GeBrAt (space group P3m1), substitutional Se on the At site, 1 in 9 by HSE (remark: doubtful: it includes the strain energy of another functional's geometry) -> energy of substitution 1.4 eV
C15 Co<sub>2</sub>Ti (space group Fd-3m), substitutional K on the Ti site, 1 in 8 by HSE -> energy of substitution 5.2 eV
MoMgN<sub>2</sub> (space group P6<sub>3</sub>/mmc), substitutional Zr on the Mo site, 1 in 8 by r²SCAN -> energy of substitution -0.1 eV
Al<sub>5</sub>GaPAs<sub>5</sub> (space group Pmm2), substitutional Ge on the P site, 1 in 4 by PET-MAD-S 1.6 (machine-learned potential) -> energy of substitution 1.9 eV
ordered Sc<sub>0.625</sub>Al<sub>0.375</sub>N (space group P2/m), substitutional O on the N site (site 2 of 4), 1 in 16 by r2SCAN+D3(BJ)-ATM -> energy of substitution -2.7 eV
chalcopyrite cadmium germanium diarsenide (space group I-42d), substitutional S on the As site, 1 in 16 by PET-OMat-S (machine-learned potential) -> energy of substitution -0.2 eV
2H-tungsten(IV) selenide (space group P6<sub>3</sub>/mmc), substitutional Lu on the W site, 1 in 8 by r2SCAN+rVV10 -> energy of substitution -0.2 eV
Ti2CoAl (space group Cm), Ta substituting for Ti (3-fold site), 1 in 18 by r²SCAN (remark: doubtful: it includes the strain energy of another functional's geometry) -> energy of substitution 0.2 eV
hexagonal LiO (space group P63/mmc), Cr substituting for Li (site 1 of 2), 1 in 36 by r²SCAN (remark: doubtful) -> energy of substitution 1.5 eV
A15 PtNb<sub>3</sub> (space group Pm-3n), substitutional Cr on the Nb site, 1 in 24 by GGA-PBEsol -> energy of substitution 0.7 eV
hexagonal digallium trisulfide (space group P6<sub>1</sub>), substitutional Li on the Ga site (site 1 of 2), 1 in 12 by PET-OMat-S (machine-learned potential) -> energy of substitution 0.2 eV
NbTi3O8 (space group Cm), P substituting for O (site 3 of 8), 1 in 24 by SevenNet-0 (machine-learned potential) -> energy of substitution 6.1 eV
delta-Al<sub>3</sub>FeSi<sub>2</sub> (space group Pbcn), substitutional Mo on the Fe site, 1 in 4 by HSE (remark: doubtful: it includes the strain energy of another functional's geometry) -> energy of substitution 0.0 eV
stannite SnHgCu<sub>2</sub>S<sub>4</sub>, substitutional Ti on the Sn site, 1 in 4 by WC (remark: doubtful: it includes the strain energy of another functional's geometry) -> energy of substitution -2.4 eV
CsCl-type InRh, substitutional Na on the Rh site, 1 in 16 by GAM -> energy of substitution 2.5 eV
caesium chromium triiodide (space group Pbcn), substitutional Se on the I site (site 1 of 2), 1 in 24 by r²SCAN (remark: doubtful: it includes the strain energy of another functional's geometry) -> energy of substitution 0.4 eV
Pt3B (space group P6322), Al substituting for B, 1 in 6 by rSCAN (remark: doubtful: it includes the strain energy of another functional's geometry) -> energy of substitution 1.0 eV
inverse spinel dimagnesium titanate (space group Imma), substitutional N on the O site (next to 3 Mg and 1 Ti), 1 in 16 by GGA-PBEsol -> energy of substitution 5.7 eV
BeCdSe2 (space group Pmn21), Mg substituting for Be, 1 in 8 by r2SCAN-L (remark: doubtful: it includes the strain energy of another functional's geometry) -> energy of substitution -1.1 eV
Ta<sub>4</sub>Ti<sub>3</sub>SiC<sub>4</sub> (space group P3m1), substitutional Nb on the Ta site (site 1 of 4), 1 in 16 by GGA-PBEsol -> energy of substitution 0.0 eV
Hf<sub>2</sub>Ba<sub>3</sub>O<sub>7</sub> (space group I4/mmm), substitutional Sr on the Ba site (9-fold site), 1 in 6 by HSE (remark: doubtful: it includes the strain energy of another functional's geometry) -> energy of substitution 0.1 eV
SnIn<sub>4</sub>Ag<sub>3</sub> (space group P3m1), substitutional Cd on the In site (next to 3 Ag and 9 In), 1 in 16 by GGA-PBEsol -> energy of substitution -0.1 eV
TaW2MoS8 (space group Cm), Se substituting for S (site 1 of 8), 1 in 32 by MACE-MPA-0 (machine-learned potential) (remark: doubtful: it includes the strain energy of another functional's geometry) -> energy of substitution 0.4 eV
Pd<sub>4</sub>CaGe<sub>2</sub> (space group P4<sub>2</sub>/mnm), substitutional Li on the Pd site, 1 in 16 by optB88-vdW (remark: doubtful: it includes the strain energy of another functional's geometry) -> energy of substitution 0.0 eV